{"formula": "CaLa2GeI4", "sg": "P-3m1", "xc": "HSE06 hybrid DFT", "theoretical min. direct gap [eV]": 0.79}
{"formula": "LaTi2O5F", "sg": "Cm", "xc": "r2SCAN meta-GGA", "theoretical min. direct gap [eV]": 3.87}
{"formula": "Cd5S4Br2", "sg": "P-4m2", "xc": "HSE06+D3", "theoretical min. direct gap [eV]": 2.53, "calculated density [g/cm3]": 4.83, "formation energy with respect to competing phases [meV per atom]": 21}
{"formula": "RaSrThSnO6", "sg": "R3", "xc": "r2SCAN+rVV10", "theoretical min. direct gap [eV]": 4.79}
{"formula": "BeSi2O5", "sg": "P2/c", "xc": "r2SCAN meta-GGA", "theoretical min. direct gap [eV]": 6.49}
{"formula": "CuAt", "sg": "F-43m", "xc": "HSE06 hybrid DFT", "theoretical min. direct gap [eV]": 1.35}
{"formula": "potassium hexabromopalladate(IV)", "sg": "Fm-3m", "xc": "HSE06 hybrid DFT", "theoretical min. direct gap [eV]": 1.33}
{"formula": "calcite-type sodium nitrate", "xc": "HSE06 hybrid DFT", "theoretical min. direct gap [eV]": 5.46}
{"formula": "HfZrN2Se", "sg": "P-3m1", "xc": "r2SCAN meta-GGA", "theoretical min. direct gap [eV]": 1.93}
{"formula": "LiBa2CuH6", "sg": "Fm-3m", "xc": "HSE06 hybrid DFT", "theoretical min. direct gap [eV]": 2.06, "calculated density [g/cm3]": 4.69, "formation energy with respect to competing phases [meV per atom]": 27}
{"formula": "HOF", "sg": "P2_12_12_1", "xc": "HSE06+D3", "theoretical min. direct gap [eV]": 6.37, "calculated density [g/cm3]": 1.80}
{"formula": "tin(II) bromide iodide", "sg": "Pnma", "xc": "HSE06 hybrid DFT", "theoretical min. direct gap [eV]": 3.06}
{"formula": "SrBi2Al2O7", "sg": "I4/mmm", "xc": "HSE06 hybrid DFT", "theoretical min. direct gap [eV]": 3.67}
{"formula": "CsLiHfZrS5", "sg": "Cm", "xc": "HSE06 hybrid DFT", "theoretical min. direct gap [eV]": 2.70, "theoretical band gap including spin-orbit coupling [eV]": 2.47}
{"formula": "Ra2SrF6", "sg": "P-3m1", "xc": "HSE06 hybrid DFT", "theoretical min. direct gap [eV]": 7.99, "calculated density [g/cm3]": 6.02, "formation energy with respect to competing phases [meV per atom]": 27}
{"formula": "KCuO", "sg": "Cmcm", "xc": "HSE06 hybrid DFT", "theoretical min. direct gap [eV]": 2.39}
{"formula": "SrMg2Cl6", "sg": "P-31m", "xc": "HSE06 hybrid DFT", "theoretical min. direct gap [eV]": 6.96}
{"formula": "Ba3Hf3O6(BO3)2", "sg": "P-62m", "xc": "HSE06 hybrid DFT", "theoretical min. direct gap [eV]": 5.45}
{"formula": "KTlS2", "sg": "I-42d", "xc": "HSE06 hybrid DFT", "theoretical min. direct gap [eV]": 1.93, "calculated density [g/cm3]": 4.15}
{"formula": "Li6Ca5In4Cl20", "sg": "P-3", "xc": "r2SCAN+rVV10", "theoretical min. direct gap [eV]": 4.06}
{"formula": "IrNbO2Cl4", "sg": "C2/m", "xc": "HSE06 hybrid DFT", "theoretical min. direct gap [eV]": 1.95}
{"formula": "Ga2Al4O9", "sg": "P-3c1", "xc": "HSE06 hybrid DFT", "theoretical min. direct gap [eV]": 6.65}
{"formula": "Ca2BCF3", "sg": "P4/nbm", "xc": "HSE06 hybrid DFT", "theoretical min. direct gap [eV]": 1.91}
{"formula": "orthorhombic zinc monoantimonide", "sg": "Pbca", "xc": "HSE06 hybrid DFT", "theoretical min. direct gap [eV]": 0.95}